Calculations on a neutral Ga-on-Ba antisite in Ba2Pt4Ga3Sb (space group C222) (30-atom cell) with HISS yield an average DOS within approximately ±0.4 eV of the Fermi level of 0.324 states/eV per atom. Calculations on Pt5Ge2 (space group C2/c) with DFT-r2SCAN yield an average DOS within approximately ±0.4 eV of the Fermi level of 0.465 states/eV per atom. Calculations on a Tl substitutional on Al (TlAl) (5-fold site) in CaZn2Al2 (space group Cmme) (1 in 12) with r²SCAN+SOC yield an average DOS within approximately ±0.4 eV of the Fermi level of 0.319 states/eV per atom. Calculations on a Zr substitutional on Y (ZrY) in CaYRh4Ge4 (space group P4/mmm) (1 in 4) with DFT-PBEsol yield an average DOS within approximately ±0.4 eV of the Fermi level of 0.422 states/eV per atom. Calculations on NbTi2SnS8 (space group C2) with r²SCAN+D3(BJ) yield an average DOS within approximately ±0.4 eV of the Fermi level of 0.330 states/eV per atom. Calculations on dititanium carbide (Ti2C) (space group Fd-3m) with DFT-HSE06 yield an average DOS within approximately ±0.4 eV of the Fermi level of 0.331 states/eV per atom. With DFT-HSE06, we obtain for In substituting for Au in Ca2Pd3AuSi4 (space group P-4m2) (1 in 4) an average DOS within approximately ±0.4 eV of the Fermi level of 0.353 states/eV per atom. Calculations on HfTiInAl (space group I4/mmm) with DFT-PBEsol yield an average DOS within approximately ±0.4 eV of the Fermi level of 0.730 states/eV per atom, a polycrystalline shear modulus in the Voigt-Reuss-Hill approximation of 60.65 GPa, a VRH Young's modulus of 154.3 GPa, a highest phonon frequency at q = 0 for the cell used in the calculation of 326.9 cm-1, a formation energy referenced to the P4/mmm phases of Ti2InAl and Hf2InAl of 4.654 meV per atom and a Poisson's ratio (Voigt–Reuss–Hill average) of 0.272. With DFT-r2SCAN, we obtain for a Pt substitutional on Zr (PtZr) (3-fold site) in hexagonal zirconium monoxide (space group P-62m) (5.56% Pt) an average DOS within approximately ±0.4 eV of the Fermi level of 0.163 states/eV per atom. With DFT-r2SCAN, we obtain for a neutral Sn vacancy (VSn) (4-fold site) in PdAu3In3Sn3 (space group P3m1) (30-atom cell) (remark: doubtful) an average DOS within approximately ±0.4 eV of the Fermi level of 0.361 states/eV per atom. Calculations on a Ba substitutional on Sr (BaSr) in SrAgSi (space group P6_3/mmc) (1 in 8) with MS-PBEl yield an average DOS within approximately ±0.4 eV of the Fermi level of 0.625 states/eV per atom. Calculations on BeCdPb2As4 (space group I-42m) with TPSS yield an average DOS within approximately ±0.4 eV of the Fermi level of 0.188 states/eV per atom. With DFT-r2SCAN, we obtain for a neutral Al vacancy (VAl) (next to 2 Al) in Y3CuAl3 (space group P-1) (28-atom cell) an average DOS within approximately ±0.4 eV of the Fermi level of 0.805 states/eV per atom. With DFT-HSE06, we obtain for Al substituting for Ga in Y4GaTeSe2 (space group P2/m) (1 in 4) an average DOS within approximately ±0.4 eV of the Fermi level of 0.318 states/eV per atom. Calculations on neutral Ti on the Cu site (TiCu) in Hf2TiCu4Si4 (space group C2/m) (33-atom cell) with TM yield an average DOS within approximately ±0.4 eV of the Fermi level of 0.446 states/eV per atom. Calculations on a Nb substitutional on W (NbW) in Ta3W2 (space group I4/mmm) (1 in 10) with r²SCAN+SOC yield an average DOS within approximately ±0.4 eV of the Fermi level of 0.944 states/eV per atom. With WC, we obtain for a Ga substitutional on Al (GaAl) in Cu2AlS3 (space group Cc) (1 in 6) an average DOS within approximately ±0.4 eV of the Fermi level of 0.505 states/eV per atom. Calculations on a S substitutional on P (SP) in palladium triphosphide (PdP3) (space group Im-3) (1 in 24) with r²SCAN-L yield an average DOS within approximately ±0.4 eV of the Fermi level of 0.385 states/eV per atom. With MS-B86bl, we obtain for a neutral Te self-interstitial (Te_i) in Sc3Sb2Te (space group P6_3/mmc) (48-atom cell) an average DOS within approximately ±0.4 eV of the Fermi level of 0.395 states/eV per atom. Calculations on TiVO3 (space group R32) with MS0 (remark: not the ground state) yield an average DOS within approximately ±0.4 eV of the Fermi level of 0.154 states/eV per atom, a spin polarisation in the vicinity of the Fermi level of -56.98 % and a largest atomic spin magnetic moment of 2.110 μB. Calculations on an Ag substitutional on Ni (AgNi) in Rh3Ni (space group Pm-3m) (1 in 8) with DFT-r2SCAN yield an average DOS within approximately ±0.4 eV of the Fermi level of 1.096 states/eV per atom, a spin polarisation in the vicinity of the Fermi level of -25.12 % and a largest atomic spin magnetic moment of 1.030 μB. With r²SCAN+SOC, we obtain for a neutral Ge vacancy (VGe) in Ba5Ge2Bi (space group I4/mcm) (32-atom cell) an average DOS within approximately ±0.4 eV of the Fermi level of 0.541 states/eV per atom. Calculations on Nb3Al5 (space group P4/mmm) with r²SCAN-L yield an average DOS within approximately ±0.4 eV of the Fermi level of 0.432 states/eV per atom. Calculations on Pd8AuZn2 (space group C2/m) with mBEEF yield an average DOS within approximately ±0.4 eV of the Fermi level of 0.775 states/eV per atom. With optB88-vdW, we obtain for AuCl2 (space group Cmce) an average DOS within approximately ±0.4 eV of the Fermi level of 0.533 states/eV per atom. With optB88-vdW, we obtain for Ti4CoPt3Si4 (space group Pm) an average DOS within approximately ±0.4 eV of the Fermi level of 0.601 states/eV per atom. With r²SCAN+D3(BJ)-ATM, we obtain for TaW3MoN5 (space group P3m1) an average DOS within approximately ±0.4 eV of the Fermi level of 0.439 states/eV per atom. With N12, we obtain for neutral Sc on the Hf site (ScHf) in Sc4HfNi5 (space group P4/mmm) (40-atom cell) an average DOS within approximately ±0.4 eV of the Fermi level of 0.755 states/eV per atom. Calculations on a W substitutional on Sc (WSc) in YSc2InN (space group P2/m) (1 in 12) with DFT-r2SCAN yield an average DOS within approximately ±0.4 eV of the Fermi level of 0.481 states/eV per atom. Calculations on SrPd4In (space group F-43m) with BLYP yield an average DOS within approximately ±0.4 eV of the Fermi level of 0.440 states/eV per atom. Calculations on a Se substitutional on Po (SePo) in Ra2CuPoO6 (space group Fm-3m) (1 in 4) with r²SCAN+SOC yield an average DOS within approximately ±0.4 eV of the Fermi level of 0.506 states/eV per atom. With HSE12s, we obtain for a neutral Ge vacancy (VGe) (next to 3 Ge and 6 Sc) in Sc3Ge4 (space group Cmcm) (42-atom cell) an average DOS within approximately ±0.4 eV of the Fermi level of 0.328 states/eV per atom.